Calculated properties

We ran DFT-r2SCAN on Ru2TaSn (I4/mmm) and found that its spectral reflectance R(λ) at 450 nm is 57 %, its spectral reflectance R(λ) at 550 nm is 52 %, its spectral reflectance R(λ) at 633 nm is 50 % and its spectral reflectance R(λ) at 650 nm is 50 %.
We ran DFT-r2SCAN on hexagonal Ga6Zn6Mg (No. 191) and found that its spectral reflectance R(λ) at 450 nm is 87 %, its spectral reflectance R(λ) at 550 nm is 86 %, its spectral reflectance R(λ) at 633 nm is 86 % and its spectral reflectance R(λ) at 650 nm is 86 %.
When Y4MgIn3 (I4/mmm) is calculated with DFT-r2SCAN, the spectral reflectance R(λ) at 450 nm is 58 %, the spectral reflectance R(λ) at 550 nm is 56 %, the spectral reflectance R(λ) at 633 nm is 59 % and the spectral reflectance R(λ) at 650 nm is 59 %.
We ran DFT-r2SCAN on monoclinic BiAg2Pd8 (No. 12) and found that its spectral reflectance R(λ) at 450 nm is 57 %, its spectral reflectance R(λ) at 550 nm is 60 %, its spectral reflectance R(λ) at 633 nm is 63 % and its spectral reflectance R(λ) at 650 nm is 63 %.
We ran DFT-r2SCAN on La2Ni3ZnP4 (P-4m2) and found that its spectral reflectance R(λ) at 450 nm is 46 %, its spectral reflectance R(λ) at 550 nm is 46 %, its spectral reflectance R(λ) at 633 nm is 47 % and its spectral reflectance R(λ) at 650 nm is 47 %.
We ran DFT-r2SCAN on tetragonal Sn6Pd4Y (No. 121) and found that its spectral reflectance R(λ) at 450 nm is 58 %, its spectral reflectance R(λ) at 550 nm is 56 %, its spectral reflectance R(λ) at 633 nm is 54 % and its spectral reflectance R(λ) at 650 nm is 54 %.
We ran DFT-r2SCAN on tetragonal RhZr2Y (No. 99) and found that its spectral reflectance R(λ) at 450 nm is 53 %, its spectral reflectance R(λ) at 550 nm is 56 %, its spectral reflectance R(λ) at 633 nm is 61 % and its spectral reflectance R(λ) at 650 nm is 61 %.
We ran DFT-r2SCAN on Pd2Pt8Ge (C2/m) and found that its spectral reflectance R(λ) at 450 nm is 64 %, its spectral reflectance R(λ) at 550 nm is 70 %, its spectral reflectance R(λ) at 633 nm is 71 % and its spectral reflectance R(λ) at 650 nm is 72 %.
When monoclinic Ga7Ir4Ca3 (No. 12) is calculated with DFT-r2SCAN, the spectral reflectance R(λ) at 450 nm is 55 %, the spectral reflectance R(λ) at 550 nm is 55 %, the spectral reflectance R(λ) at 633 nm is 61 % and the spectral reflectance R(λ) at 650 nm is 62 %.
We ran DFT-r2SCAN on Sc3Pt2Si3 (Cmcm) and found that its spectral reflectance R(λ) at 450 nm is 46 %, its spectral reflectance R(λ) at 550 nm is 45 %, its spectral reflectance R(λ) at 633 nm is 49 % and its spectral reflectance R(λ) at 650 nm is 50 %.
We ran DFT-r2SCAN on CrSnSeF2 (P4/mmm) and found that its spectral reflectance R(λ) at 450 nm is 47 %, its spectral reflectance R(λ) at 550 nm is 49 %, its spectral reflectance R(λ) at 633 nm is 48 % and its spectral reflectance R(λ) at 650 nm is 48 %.
We ran DFT-r2SCAN on Pd5GaBi (P4/mmm) and found that its spectral reflectance R(λ) at 450 nm is 60 %, its spectral reflectance R(λ) at 550 nm is 66 %, its spectral reflectance R(λ) at 633 nm is 68 % and its spectral reflectance R(λ) at 650 nm is 69 %.
When hexagonal TbLiGe (No. 189) is calculated with DFT-r2SCAN, the spectral reflectance R(λ) at 450 nm is 53 %, the spectral reflectance R(λ) at 550 nm is 49 %, the spectral reflectance R(λ) at 633 nm is 50 % and the spectral reflectance R(λ) at 650 nm is 50 %.
We ran DFT-r2SCAN on trigonal GaIn6Mg10 (No. 162) and found that its spectral reflectance R(λ) at 450 nm is 80 %, its spectral reflectance R(λ) at 550 nm is 81 %, its spectral reflectance R(λ) at 633 nm is 83 % and its spectral reflectance R(λ) at 650 nm is 83 %.
When rhombohedral GeSe (germanium(II) selenide) (No. 166) is calculated with r2SCAN+rVV10, the spectral reflectance R(λ) at 450 nm is 41 %, the spectral reflectance R(λ) at 550 nm is 43 %, the spectral reflectance R(λ) at 633 nm is 44 % and the spectral reflectance R(λ) at 650 nm is 43 %.
We ran r2SCAN+rVV10 on monoclinic AsTe2 (No. 12) and found that its spectral reflectance R(λ) at 450 nm is 66 %, its spectral reflectance R(λ) at 550 nm is 61 %, its spectral reflectance R(λ) at 633 nm is 61 % and its spectral reflectance R(λ) at 650 nm is 60 %.
We ran DFT-r2SCAN on hexagonal Al3Zr5N (No. 193) and found that its spectral reflectance R(λ) at 450 nm is 49 %, its spectral reflectance R(λ) at 550 nm is 51 %, its spectral reflectance R(λ) at 633 nm is 54 % and its spectral reflectance R(λ) at 650 nm is 55 %.
We ran DFT-r2SCAN on tetragonal PdRhCo2 (No. 123) and found that its spectral reflectance R(λ) at 450 nm is 66 %, its spectral reflectance R(λ) at 550 nm is 68 %, its spectral reflectance R(λ) at 633 nm is 68 % and its spectral reflectance R(λ) at 650 nm is 68 %.
When orthorhombic Al2CuCa2 (No. 71) is calculated with DFT-r2SCAN, the spectral reflectance R(λ) at 450 nm is 56 %, the spectral reflectance R(λ) at 550 nm is 55 %, the spectral reflectance R(λ) at 633 nm is 65 % and the spectral reflectance R(λ) at 650 nm is 66 %.
When monoclinic ScY2LaSe4 (No. 10) is calculated with DFT-r2SCAN, the spectral reflectance R(λ) at 450 nm is 13 %, the spectral reflectance R(λ) at 550 nm is 40 %, the spectral reflectance R(λ) at 633 nm is 56 % and the spectral reflectance R(λ) at 650 nm is 60 %.
When monoclinic Ru3La2B5 (No. 5) is calculated with DFT-r2SCAN, the spectral reflectance R(λ) at 450 nm is 44 %, the spectral reflectance R(λ) at 550 nm is 46 %, the spectral reflectance R(λ) at 633 nm is 46 % and the spectral reflectance R(λ) at 650 nm is 47 %.
We ran DFT-r2SCAN on Y4InN2S (P-6m2) and found that its spectral reflectance R(λ) at 450 nm is 37 %, its spectral reflectance R(λ) at 550 nm is 37 %, its spectral reflectance R(λ) at 633 nm is 38 % and its spectral reflectance R(λ) at 650 nm is 39 %.
We ran DFT-r2SCAN on tetragonal Al2AuPt (No. 99) and found that its spectral reflectance R(λ) at 450 nm is 46 %, its spectral reflectance R(λ) at 550 nm is 48 %, its spectral reflectance R(λ) at 633 nm is 58 % and its spectral reflectance R(λ) at 650 nm is 57 %.
We ran r2SCAN+rVV10 on orthorhombic AuYCsTe3 (No. 63) and found that its spectral reflectance R(λ) at 450 nm is 28 %, its spectral reflectance R(λ) at 550 nm is 20 %, its spectral reflectance R(λ) at 633 nm is 16 % and its spectral reflectance R(λ) at 650 nm is 15 %.